1. Ba6O8Zr [Fm-3m]: SOGGA (remark: doubtful: it includes the strain energy of another functional's geometry) energy of formation -2.8 eV/atom
2. MoScV4 [F-43m]: r2SCAN+rVV10 (remark: doubtful: it includes the strain energy of another functional's geometry) energy of formation 0.1 eV/atom
3. BaAgGa3 [I-4m2]: r²SCAN energy of formation -0.4 eV/atom
4. CuGaSTe [P-3m1]: r2SCAN+D3(BJ) energy of formation -0.1 eV/atom
5. Ba3O9Sn2Ti [P-3m1]: PBEsol energy of formation -2.6 eV/atom
6. BaCaLa2Rh [P4/mmm]: PBEsol energy of formation -0.2 eV/atom
7. Be4IrGa [F-43m]: LDA energy of formation -0.4 eV/atom
8. IrMgP [P-6m2]: TM energy of formation -0.4 eV/atom